Relaxed structures from a DFT study of Cr on Ga's site at the As core of the perfect 60° dislocation in GaAs (F-43m)

They can include metastable forms and reference structures, such as a clean host or a free molecule. Learned potentials proposed many of the starting structures, and made any amorphous part.

The defect in the dipole's cell (As288CrGa287, charge +1, net moment 3.1 μB), relaxed in r2SCAN:
576
Lattice="18.9511 -19.7375 -0.8986 22.6495 19.7375 0.508 0 0 16.0337" pbc="T T T"
As 24.819 -0.433 -0.233
As 23.011 -3.71 0.01
Ga 18.317 -2.875 -0.004
Ga 25.318 -2.87 0.011
Ga 23.182 -6.174 0.141
As 20.644 -16.862 0.212
Ga 23.024 -16.026 0.206
As 23.191 -13.56 0.237
Ga 25.555 -12.765 0.249
As 25.609 -10.274 0.23
Ga 20.932 -9.455 0.225
As 20.876 -6.995 0.167
As 27.959 -6.919 0.204
As 16.055 -3.693 0.168
As 30.336 -3.434 0.187
Ga 16.12 -16.037 0.269
As 16.276 -13.583 0.332
Ga 18.582 -12.745 0.269
As 18.628 -10.29 0.273
Ga 27.954 -9.438 0.267
Ga 16.259 -6.147 0.265
Ga 30.301 -5.991 0.27
As 11.141 -0.602 0.346
Ga 14.074 -9.468 0.399
As 14.016 -7.042 0.409
Ga 11.711 -2.97 0.445
As 11.791 -10.28 0.52
Ga 32.876 -2.739 0.494
Ga 9.495 -6.353 0.633
As 7.18 -7.039 0.733
As 40.426 -0.437 0.666
As 33.501 -0.318 0.738
Ga 35.911 0.444 0.695
As 9.532 -3.97 0.769
As 36.458 2.868 0.84
Ga 5.177 -2.857 0.879
Ga 1.197 0.44 1.048
Ga 32.139 3.974 1.01
Ga 34.447 7.05 0.967
As 5.709 -0.44 1.074
Ga 8.134 0.333 1.064
As 8.818 2.747 1.133
As 29.902 3.115 1.147
As 32.134 6.363 1.066
As 11.312 6.012 1.242
Ga 27.565 7.08 1.244
Ga 29.824 10.29 1.17
Ga 11.346 3.463 1.252
Ga 13.65 6.927 1.32
As 13.658 9.448 1.271
As 27.531 9.501 1.262
Ga 16.003 10.272 1.346
Ga 25.336 13.588 1.343
As 14.354 -0.488 1.377
Ga 25.444 3.744 1.414
As 18.402 6.148 1.403
As 25.315 6.189 1.354
Ga 20.709 6.978 1.402
As 20.67 9.441 1.375
Ga 22.975 10.279 1.352
As 23.032 12.737 1.382
As 16.065 12.76 1.353
Ga 18.426 13.556 1.396
As 25.51 16.04 1.424
As 16.243 2.834 1.452
As 23.208 2.859 1.502
Ga 18.55 3.68 1.485
As 18.623 16.021 1.459
Ga 20.998 16.863 1.467
Ga 16.626 0.374 1.62
As 21.357 -0.446 1.736
Ga 23.614 0.419 1.727
As 28.272 -0.356 1.771
As 19.511 -3.723 2.019
Ga 21.787 -2.887 1.982
As 26.602 -3.656 2.06
Ga 28.947 -2.77 2.119
Ga 30.267 0.905 2.065
Ga 19.535 -16.025 2.223
Ga 22.041 -12.736 2.242
As 22.095 -10.27 2.232
Ga 24.425 -9.454 2.224
As 17.425 -7.027 2.243
As 24.39 -6.978 2.161
Ga 19.7 -6.177 2.162
Ga 26.717 -6.137 2.184
Cr 15.057 -2.705 2.202
As 17.198 -16.884 2.262
As 19.711 -13.567 2.267
As 29.118 -10.315 2.291
Ga 17.49 -9.469 2.28
As 31.477 -6.886 2.305
Ga 15.182 -12.731 2.35
As 15.202 -10.297 2.384
Ga 12.914 -6.204 2.435
As 12.891 -3.767 2.423
Ga 10.66 -9.496 2.547
Ga 33.855 -6.123 2.452
As 34.015 -3.637 2.505
As 10.653 -7.09 2.608
Ga 36.451 -2.864 2.569
As 36.969 -0.432 2.688
Ga 39.35 0.419 2.678
Ga 6.081 -6.206 2.757
Ga 8.471 -3.093 2.792
Ga 32.569 0.729 2.786
As 6.169 -3.776 2.859
Ga 35.46 3.789 2.863
As 35.54 6.211 2.949
As 2.27 -0.416 3.048
As 33.17 3.085 2.983
As 9.046 -0.725 3.092
Ga 4.647 0.437 3.075
As 5.202 2.864 3.107
Ga 7.65 3.623 3.133
Ga 31.004 7.129 3.093
Ga 28.763 3.911 3.168
As 7.759 6.114 3.159
As 28.724 6.32 3.23
Ga 10.138 6.895 3.228
As 30.982 9.533 3.151
Ga 13.132 0.243 3.345
As 12.662 2.718 3.29
As 14.877 6.124 3.347
As 24.114 9.453 3.349
Ga 12.488 10.32 3.255
Ga 26.396 10.305 3.28
As 26.432 12.741 3.331
As 26.599 2.917 3.423
Ga 14.985 3.638 3.415
As 21.878 6.15 3.411
Ga 17.205 6.965 3.393
Ga 24.157 7.002 3.362
As 17.18 9.443 3.359
Ga 19.509 10.262 3.379
As 19.574 12.729 3.398
Ga 21.903 13.563 3.395
Ga 24.437 16.888 3.442
As 19.753 2.839 3.514
Ga 22.029 3.691 3.49
As 22.101 16.022 3.462
As 17.858 -0.485 3.683
Ga 20.126 0.385 3.689
Ga 27.041 0.499 3.722
As 24.819 -0.433 3.773
As 23.012 -3.71 4.016
Ga 18.29 -2.932 4
Ga 25.318 -2.87 4.019
Ga 23.182 -6.174 4.15
As 16.08 -3.893 4.109
As 20.643 -16.862 4.221
Ga 23.023 -16.026 4.215
As 23.189 -13.559 4.246
As 25.608 -10.274 4.239
Ga 20.93 -9.457 4.235
As 20.877 -6.996 4.175
As 27.958 -6.919 4.213
As 30.335 -3.434 4.195
Ga 16.12 -16.038 4.278
As 16.276 -13.584 4.341
Ga 25.554 -12.765 4.258
Ga 18.582 -12.746 4.279
As 18.627 -10.292 4.284
Ga 27.954 -9.438 4.276
Ga 16.301 -6.285 4.29
Ga 30.3 -5.991 4.278
Ga 14.066 -9.492 4.403
As 14.018 -7.075 4.416
Ga 11.667 -3.002 4.426
As 11.147 -0.631 4.368
As 11.784 -10.294 4.529
Ga 32.876 -2.74 4.502
Ga 9.488 -6.364 4.633
As 7.173 -7.044 4.737
As 40.425 -0.437 4.675
As 33.5 -0.318 4.747
Ga 35.91 0.443 4.703
As 9.49 -3.981 4.753
As 36.458 2.867 4.849
Ga 5.178 -2.856 4.887
Ga 32.136 3.969 5.017
Ga 34.442 7.039 4.973
As 5.707 -0.439 5.082
Ga 8.129 0.333 5.072
Ga 1.196 0.44 5.058
As 8.819 2.744 5.141
As 32.129 6.357 5.074
As 29.9 3.11 5.155
Ga 29.821 10.286 5.176
Ga 11.354 3.451 5.262
As 11.313 6.003 5.251
Ga 13.65 6.923 5.329
Ga 27.563 7.077 5.251
As 13.657 9.445 5.279
As 27.528 9.498 5.268
Ga 25.443 3.741 5.421
As 18.402 6.145 5.411
As 25.314 6.187 5.362
Ga 20.708 6.977 5.409
As 20.67 9.44 5.383
Ga 16.002 10.27 5.354
Ga 22.974 10.279 5.359
As 23.031 12.737 5.39
As 16.065 12.759 5.361
Ga 18.425 13.555 5.405
Ga 25.336 13.588 5.35
As 25.51 16.04 5.431
As 14.442 -0.583 5.495
As 16.246 2.822 5.459
As 23.206 2.857 5.51
Ga 18.548 3.677 5.492
As 18.623 16.021 5.468
Ga 20.997 16.862 5.475
Ga 16.661 0.369 5.648
As 21.347 -0.448 5.74
Ga 23.607 0.416 5.73
As 28.27 -0.358 5.778
As 19.511 -3.728 6.028
Ga 21.786 -2.887 5.986
As 26.601 -3.656 6.068
Ga 14.954 -2.971 6.073
Ga 28.946 -2.771 6.127
Ga 30.265 0.902 6.074
Ga 19.534 -16.026 6.233
As 22.095 -10.271 6.242
Ga 24.425 -9.454 6.233
As 24.39 -6.978 6.17
Ga 19.708 -6.182 6.176
Ga 26.716 -6.136 6.192
As 17.197 -16.885 6.271
As 19.71 -13.568 6.278
Ga 22.04 -12.736 6.252
As 29.118 -10.317 6.298
Ga 17.496 -9.494 6.309
As 17.447 -7.059 6.287
As 31.477 -6.886 6.313
Ga 15.181 -12.734 6.36
As 15.202 -10.301 6.394
Ga 12.877 -6.267 6.43
As 12.753 -3.853 6.416
Ga 33.855 -6.123 6.461
As 34.015 -3.637 6.514
Ga 10.641 -9.521 6.555
As 10.618 -7.123 6.614
Ga 36.452 -2.864 6.578
As 36.968 -0.432 6.697
Ga 39.35 0.419 6.687
Ga 6.082 -6.206 6.764
Ga 8.475 -3.091 6.8
Ga 32.567 0.729 6.795
As 6.171 -3.775 6.865
Ga 35.459 3.788 6.872
As 33.168 3.085 6.991
As 35.539 6.209 6.958
As 9.054 -0.725 7.096
As 2.27 -0.415 7.057
Ga 4.647 0.437 7.085
As 5.202 2.864 7.115
Ga 7.651 3.622 7.141
Ga 30.996 7.117 7.101
Ga 28.76 3.904 7.176
As 7.759 6.113 7.167
As 28.717 6.311 7.238
Ga 10.139 6.891 7.235
As 30.966 9.517 7.16
As 12.668 2.694 7.295
Ga 12.487 10.32 7.263
Ga 26.397 10.306 7.288
As 26.433 12.742 7.338
Ga 13.148 0.215 7.382
As 26.595 2.913 7.431
Ga 14.985 3.631 7.419
As 14.877 6.118 7.355
As 21.882 6.158 7.419
Ga 17.205 6.962 7.401
Ga 24.161 7.006 7.37
As 17.18 9.441 7.367
As 24.115 9.456 7.356
Ga 19.509 10.261 7.387
As 19.574 12.728 7.406
Ga 21.903 13.563 7.403
Ga 24.437 16.889 7.45
As 19.762 2.854 7.523
Ga 22.037 3.701 7.498
As 22.101 16.022 7.47
As 17.892 -0.451 7.706
Ga 20.153 0.406 7.707
Ga 27.037 0.496 7.728
As 24.815 -0.434 7.779
As 23.01 -3.711 8.024
Ga 18.338 -2.883 8.01
Ga 25.316 -2.87 8.026
As 16.104 -3.762 8.119
As 20.642 -16.861 8.231
Ga 23.022 -16.026 8.223
As 25.607 -10.273 8.247
Ga 20.933 -9.458 8.246
As 20.881 -6.996 8.189
As 27.958 -6.918 8.22
Ga 23.185 -6.174 8.161
As 30.335 -3.434 8.204
Ga 16.119 -16.038 8.288
As 23.189 -13.559 8.255
Ga 18.584 -12.754 8.295
Ga 25.553 -12.765 8.266
As 18.633 -10.302 8.308
Ga 27.953 -9.436 8.282
Ga 16.275 -6.203 8.262
Ga 30.3 -5.991 8.286
As 16.276 -13.584 8.352
Ga 14.073 -9.482 8.411
As 14.015 -7.059 8.42
Ga 11.651 -3.01 8.438
As 11.147 -0.634 8.389
As 11.788 -10.289 8.536
Ga 32.875 -2.74 8.511
Ga 9.481 -6.366 8.643
As 7.167 -7.048 8.747
As 40.426 -0.436 8.683
Ga 35.91 0.443 8.712
As 9.478 -3.983 8.768
As 33.5 -0.318 8.756
Ga 5.179 -2.857 8.895
As 36.457 2.867 8.858
Ga 32.137 3.971 9.026
Ga 34.445 7.044 8.983
As 5.71 -0.44 9.088
Ga 8.133 0.332 9.077
Ga 1.197 0.44 9.067
As 8.82 2.744 9.148
As 32.131 6.359 9.082
As 29.901 3.112 9.163
Ga 29.817 10.283 9.185
Ga 11.358 3.446 9.263
As 11.315 6 9.256
Ga 13.65 6.923 9.335
Ga 27.563 7.076 9.26
As 13.658 9.445 9.287
As 27.525 9.496 9.278
Ga 25.445 3.742 9.43
As 18.404 6.151 9.419
As 25.314 6.188 9.371
Ga 20.711 6.981 9.418
As 20.671 9.443 9.391
Ga 16.003 10.27 9.362
Ga 22.976 10.28 9.368
As 23.032 12.738 9.398
As 16.066 12.759 9.369
Ga 18.426 13.556 9.413
Ga 25.337 13.588 9.359
As 25.511 16.04 9.438
As 14.443 -0.546 9.527
As 16.25 2.833 9.468
As 23.209 2.86 9.519
Ga 18.553 3.684 9.501
As 18.624 16.021 9.476
Ga 21 16.862 9.485
Ga 16.673 0.384 9.663
Ga 23.617 0.42 9.742
As 21.359 -0.441 9.755
As 28.269 -0.357 9.785
As 19.518 -3.717 10.04
Ga 21.794 -2.882 9.999
As 26.599 -3.656 10.077
Ga 14.934 -2.922 10.096
Ga 28.945 -2.77 10.135
Ga 30.265 0.903 10.08
Ga 19.535 -16.026 10.245
Ga 24.426 -9.453 10.243
As 24.39 -6.977 10.181
Ga 19.702 -6.173 10.182
Ga 26.717 -6.136 10.202
As 17.197 -16.884 10.281
As 19.712 -13.568 10.293
Ga 22.041 -12.736 10.262
As 22.096 -10.27 10.254
As 29.118 -10.313 10.303
Ga 17.486 -9.461 10.308
As 17.424 -7.013 10.27
As 31.477 -6.885 10.321
Ga 15.181 -12.728 10.369
As 15.201 -10.293 10.403
Ga 12.876 -6.26 10.439
As 12.75 -3.847 10.425
Ga 33.855 -6.123 10.469
As 34.015 -3.637 10.522
Ga 10.643 -9.518 10.562
As 10.619 -7.12 10.622
Ga 36.452 -2.863 10.586
As 36.968 -0.431 10.706
Ga 39.35 0.419 10.696
Ga 6.079 -6.207 10.775
Ga 8.466 -3.091 10.814
Ga 32.567 0.73 10.803
As 6.165 -3.777 10.877
Ga 35.46 3.79 10.881
As 33.169 3.086 11
As 35.54 6.212 10.967
As 9.048 -0.724 11.104
As 2.273 -0.416 11.064
Ga 4.65 0.435 11.092
As 5.203 2.862 11.122
Ga 7.65 3.622 11.147
Ga 30.997 7.118 11.109
Ga 28.761 3.906 11.185
As 7.76 6.114 11.173
As 28.718 6.313 11.247
Ga 10.137 6.898 11.236
As 30.968 9.519 11.168
As 12.664 2.709 11.307
Ga 12.488 10.321 11.269
Ga 26.397 10.306 11.297
As 26.431 12.742 11.348
Ga 13.145 0.237 11.408
As 26.597 2.914 11.44
Ga 14.984 3.639 11.427
As 14.878 6.125 11.363
As 21.883 6.16 11.427
Ga 17.206 6.967 11.409
Ga 24.162 7.007 11.379
As 17.181 9.445 11.375
As 24.115 9.457 11.365
Ga 19.511 10.263 11.395
As 19.575 12.73 11.415
Ga 21.905 13.564 11.412
As 19.764 2.859 11.532
Ga 22.04 3.703 11.507
As 22.105 16.023 11.479
Ga 24.442 16.887 11.46
As 17.895 -0.442 11.717
Ga 20.156 0.411 11.718
Ga 27.042 0.497 11.739
As 24.82 -0.432 11.791
As 23.009 -3.707 12.037
Ga 18.333 -2.876 12.017
Ga 25.317 -2.869 12.038
As 16.095 -3.743 12.13
As 20.645 -16.865 12.239
Ga 23.025 -16.027 12.231
As 20.873 -6.99 12.197
As 27.959 -6.918 12.229
Ga 23.181 -6.172 12.169
As 30.335 -3.434 12.212
Ga 16.12 -16.034 12.297
As 23.192 -13.561 12.263
Ga 25.556 -12.765 12.273
Ga 18.579 -12.736 12.301
As 18.622 -10.277 12.311
As 25.61 -10.274 12.255
Ga 20.929 -9.452 12.255
Ga 27.955 -9.438 12.291
Ga 16.271 -6.184 12.271
Ga 30.301 -5.991 12.295
As 16.275 -13.579 12.361
Ga 14.072 -9.473 12.421
As 14.014 -7.05 12.43
Ga 11.65 -3.003 12.448
As 11.139 -0.629 12.397
As 11.788 -10.285 12.545
Ga 32.876 -2.739 12.519
Ga 9.482 -6.364 12.653
As 40.427 -0.437 12.691
Ga 35.91 0.445 12.721
As 7.169 -7.047 12.756
As 9.479 -3.982 12.778
As 33.5 -0.317 12.764
Ga 5.186 -2.858 12.912
As 36.458 2.869 12.867
Ga 32.138 3.973 13.035
Ga 34.446 7.047 12.992
As 5.711 -0.44 13.098
Ga 8.134 0.332 13.088
Ga 1.198 0.437 13.074
As 32.132 6.361 13.091
As 8.818 2.747 13.156
As 29.901 3.113 13.173
Ga 29.819 10.284 13.194
Ga 11.343 3.477 13.26
As 11.31 6.019 13.259
Ga 13.651 6.928 13.342
Ga 27.564 7.077 13.269
As 13.658 9.449 13.295
As 27.526 9.497 13.286
Ga 25.446 3.743 13.439
As 18.406 6.155 13.428
As 25.315 6.189 13.379
Ga 20.712 6.983 13.427
As 20.672 9.445 13.401
Ga 16.004 10.272 13.371
Ga 22.977 10.282 13.377
As 23.033 12.739 13.408
As 16.066 12.761 13.378
Ga 18.427 13.556 13.421
Ga 25.338 13.589 13.369
As 14.435 -0.532 13.533
As 16.25 2.841 13.475
As 23.21 2.861 13.528
Ga 18.554 3.689 13.51
As 18.624 16.021 13.484
As 25.516 16.041 13.452
Ga 20.999 16.862 13.492
Ga 16.666 0.392 13.669
As 21.36 -0.438 13.765
As 28.272 -0.356 13.796
Ga 23.618 0.421 13.752
As 19.508 -3.714 14.049
Ga 21.788 -2.879 14.012
As 26.602 -3.656 14.086
Ga 14.939 -2.907 14.126
Ga 28.947 -2.77 14.144
Ga 30.266 0.905 14.092
Ga 19.535 -16.026 14.248
Ga 24.426 -9.454 14.249
As 24.391 -6.977 14.187
Ga 19.698 -6.169 14.193
Ga 26.717 -6.137 14.209
As 17.198 -16.884 14.287
As 19.712 -13.568 14.293
Ga 22.042 -12.736 14.267
As 22.096 -10.27 14.258
As 29.119 -10.314 14.315
Ga 17.481 -9.442 14.321
As 17.412 -6.988 14.288
As 31.477 -6.885 14.33
Ga 15.182 -12.723 14.378
As 15.2 -10.287 14.413
As 12.754 -3.834 14.434
Ga 12.877 -6.248 14.452
Ga 33.855 -6.122 14.477
As 34.016 -3.637 14.53
Ga 10.645 -9.513 14.571
As 10.622 -7.115 14.632
Ga 36.452 -2.863 14.594
As 36.969 -0.432 14.713
Ga 39.351 0.419 14.703
Ga 6.084 -6.207 14.786
Ga 8.489 -3.101 14.838
Ga 32.568 0.731 14.813
As 6.182 -3.778 14.893
Ga 35.461 3.793 14.89
As 33.17 3.087 15.009
As 35.541 6.216 14.976
As 9.04 -0.728 15.114
As 2.272 -0.417 15.073
Ga 4.65 0.435 15.101
As 5.204 2.863 15.132
Ga 30.999 7.12 15.118
Ga 7.651 3.623 15.157
Ga 28.761 3.908 15.194
As 7.76 6.114 15.184
As 30.97 9.522 15.177
As 12.648 2.764 15.297
As 28.719 6.315 15.256
Ga 10.138 6.896 15.25
Ga 12.489 10.321 15.279
Ga 26.399 10.307 15.307
Ga 13.103 0.323 15.362
As 26.597 2.915 15.45
Ga 14.986 3.647 15.434
As 14.879 6.131 15.372
As 21.883 6.161 15.436
Ga 17.207 6.969 15.418
Ga 24.163 7.008 15.388
As 17.181 9.446 15.384
As 24.117 9.457 15.374
Ga 19.511 10.264 15.405
As 19.575 12.73 15.424
As 26.434 12.743 15.358
Ga 21.904 13.564 15.42
As 19.765 2.861 15.539
Ga 22.039 3.705 15.516
As 22.102 16.022 15.487
Ga 24.438 16.888 15.467
As 17.894 -0.438 15.718
Ga 20.155 0.414 15.726
Ga 27.041 0.498 15.748
